DFT results

## HfVSi (P-62m)
WC results
density of electronic states g(E) within roughly 0.2 eV on either side of the Fermi level: 0.951 states/eV per atom
spin polarisation near the Fermi level: 56.24 %
highest spin magnetic moment among all atomic sites: 0.630 μ_B

## Pd5Hf (Cmmm)
DFT-r2SCAN results
density of electronic states g(E) within roughly 0.2 eV on either side of the Fermi level: 0.365 states/eV per atom